Calculations on NaNiO6I in P312 with SevenNet-l3i5 (machine-learned potential) yield a V/N of 13 Å^3/atom.
With PBEsol, we obtain for a neutral Ge vacancy (site 5 of 6) in Sn2Si2Ge3 in P1 (42-atom cell) (remark: doubtful: a label or description may not fit the structure that was computed) a mean radial shift ⟨Δr⟩ of the defect's first neighbours (negative if inward) of -0.558 Å.
Calculations on Nb4VN5 in P-6m2 with AM05 yield an electronic density of states near the Fermi level (within about 0.4 eV) of 0.192 states/eV per atom.
Calculations on a (1 1 0)-oriented ZrIrNiAl surface in F-43m (d_slab = 4.4 Å) with LDA yield a theoretical band gap of 0.0 eV.
Calculations on a neutral Al vacancy (next to 4 Al, 4 Nb and 4 Ni) in NbMoNi2Al4 in P-4m2 (32-atom cell) with r2SCAN yield an electronic density of states near the Fermi level (within about 0.4 eV) of 0.784 states/eV per atom.
With HISS, we obtain for RbBi2Br7 in P-1 a theoretical band gap of 4.0 eV.
With LDA, we obtain for a (11-20)-oriented Ti2SnN surface in P63/mmc (d_slab = 7.8 Å) an electronic density of states near the Fermi level (within about 0.2 eV) of 0.628 states/eV per atom.
With PBEsol, we obtain for In4GaPAs4 in Cm a Debye temperature from elastic wave velocities of 262.1 K.
With LAK, we obtain for a neutral O vacancy (5-fold site) in Sr6NbO8 in Fm-3m (30-atom cell, from the pure elements) (remark: doubtful: it includes the strain energy of another functional's geometry) an E_f of 6.5 eV.
Calculations on a sheet of ZrTeSe4 in C2/m (2 layers) with HSE06+D3 yield a theoretical lowest direct bandgap of 1.298 eV.
With PBEsol, we obtain for Ge at the Ga position in Cu2GaAlTe4 in I-4 (substituted fraction x = 1/4) a theoretical gap between the highest occupied and lowest unoccupied levels of 0.000 eV.
Experiment gives SrMoO4 (I41/a) a C33 of 104 GPa (tetragonal, single crystal, 298 K), a C44 of 34.9 GPa (tetragonal, single crystal, 298 K), a Poisson's ratio of 0.3, a longitudinal speed of sound of 5.079 km/s (Hill average from single-crystal elastic constants, ultrasonic pulse), a transverse speed of sound of 2.712 km/s (Hill average from single-crystal elastic constants, ultrasonic pulse) and a Debye temperature of 252 K (scheelite, from elastic constants). Calculations on scheelite-type SrMoO4 in I41/a with r2SCAN yield a C33 of 108.5 GPa, a C44 of 36.40 GPa, a ν_VRH of 0.290, a polycrystalline P-wave velocity of 5.090 km/s, a transverse wave speed c_T in a polycrystalline solid of 2.766 km/s and a Debye temperature from elastic wave velocities of 375.4 K.
With LDA, we obtain for a sheet of CaMgSbI in R-3m (2 ML) a hole effective mass (harmonic mean over directions) of 0.297 mₑ.
With MN12-SX, we obtain for InGa5Al2As8 in R3m a theoretical widest band gap in the vicinity of the Fermi level of 0.881 eV and a theoretical gap between the highest occupied and lowest unoccupied levels of 0.881 eV.
With optB88-vdW, we obtain for Hf2Ge in I4/mcm an electronic density of states near the Fermi level (within about 0.2 eV) of 0.415 states/eV per atom.
Calculations on Ag at the Hg position (site 2 of 5) in Hg5ZnS6 in P3m1 (substituted fraction x = 1/20) with r2SCAN+D3(BJ) yield a substitution energy E_sub of 0.7 eV.